Computed values

r2SCAN+rVV10 run on fluorinated α-Al2O3 (0001) surface with an F coverage of 15.3 nm⁻², ligand transfer F* + SiCl4 → Cl* + SiFCl3, which hands Cl to a top Al atom (originally bonded to 3 O and 3 F; already with 1 Cl in place of as many F), 1.37 nm² supercell finished: Cl-Al separation at the saddle point (bond formed in the reaction) = 2.24 angstrom, Si-F separation at the saddle point (bond formed in the reaction) = 1.83 angstrom, r(Si-Cl) at the TS, bond broken = 2.39 angstrom, r(F-Al) at the TS, bond broken = 1.81 angstrom, lower bound for the TS imaginary mode (magnitude) = 68 cm-1